Calculated properties

α-cristobalite SiO2(101) with 4.9 single silanols per nm², band of the antisymmetric deformation of CH3 bonded to O (4 modes per cell) at the reacting site after the step O-Hf(OMe)3* + H2S → O-Hf(OMe)2(SH)* + MeOH (earlier: Hf(OMe)4 monomer binds at O-H and loses OMe as MeOH), 1.6 nm² cell / PBEsol (remark: not checked against measurements; the product may have lower forms) / IR intensity per cell with the field normal to the surface 8.3 km/mol
p(2×2) asymmetric-dimer phase of bare Si(100), band of the C-C stretch of CH3 bonded to C (mixed with the rock of CH3 bonded to C; the highest in wavenumber of 3 such; 3 modes per cell) at the reacting site after the step Hf(NEtMe)4 → Hf(NEtMe)3* + NEtMe*, 1.2 nm² surface cell / PBEsol (remark: not checked against measurements; the product may have lower forms; rough, from few k-points) / in-plane infrared intensity I_x + I_y per cell 14 km/mol
Ru(0001) covered by a quarter monolayer of hcp-hollow O in a (2×2) structure, band of the C-H stretch of CH3 bonded to N (the 4th highest in wavenumber of 4 such; one mode per cell) at the reacting site after the step Hf(NMe2)4 → Hf(NMe2)3* + NMe2*, 1.0 nm² surface cell / r2SCAN+rVV10 (remark: not checked against measurements; the product may have lower forms) / IR intensity per cell with the field normal to the surface 2.5 km/mol
β-Si3N4(0001) with 6.0 NH2 and 6.0 NH per nm², band of the N-H stretch of NH bonded to two Si (one mode per cell) at the reacting site before the step N-HfCl(NH2)2* + NH3 → N-Hf(NH2)3* + HCl (earlier: HfCl4 binds at N-H and loses Cl as HCl, then NH3 replaces the grafted group's Cl with NH2, releasing HCl (twice)), 1.5 nm² cell / r2SCAN+rVV10 (remark: not checked against measurements) / IR intensity per cell with the field normal to the surface 20 km/mol
hydroxyl-terminated monoclinic HfO2(-111) with 2.3 terminal and 2.3 bridged OH per nm², band of the bend of OH bonded to two Hf (mixed with the symmetric Hf-O stretch of OH bonded to two Hf; the 6th highest in wavenumber of 6 such; one mode per cell) at the reacting site after the step O-H* + TaCl5 → O-TaCl4* + HCl, 1.3 nm² surface cell / PBEsol (remark: not checked against measurements; the product may have lower forms; less sure, as it couples to atoms that were held) / IR intensity per cell with the field normal to the surface 0.0 km/mol
germanium (100)-(2×1) surface with one OH group and one hydrogen atom per dimer and the groups lined up on one side of the row, band of the antisymmetric Si-C stretch of CH3 bonded to Si (mixed with the rock of CH3 bonded to Si; one mode per cell) at the reacting site after the step O-H* + SiMe3(NMe2) → O-SiMe3* + HNMe2, 1.3 nm² surface cell / PBEsol (remark: not checked against measurements; the product may have lower forms) / IR intensity per cell with the field normal to the surface 0.1 km/mol